Calculated properties

With harmonic transition-state theory on rev-vdW-DF2, we obtain for the H-transfer step from adsorbed HN(CH$_3$)$_2$ to the W(110) surface, HN(CH$_3$)$_2$* → CH$_3$NHCH$_2$* + H* (remark: this method missed its lab check on barriers) a 200 °C forward rate constant, log10(k/s⁻¹) of 7.5, a 300 °C forward rate constant, log10(k/s⁻¹) of 8.3, a 400 °C forward rate constant, log10(k/s⁻¹) of 8.9, a log₁₀(k_−1/s⁻¹), reverse step, per site with θ = 1 for each reacting adsorbate, T = 300 °C of 1.1 and a log10 of the reactive sticking probability at 300 °C of 0.0.